Within HSE06, a neutral Mg vacancy (V_{Mg}) in monoclinic GeMg2O8Si2 (C2/m, monoclinic) (supercell of 26 atoms) is found to have a mean outward shift of the defect site's first shell of neighbours of 0.135 Å and a largest shift of a host atom of 0.307 Å.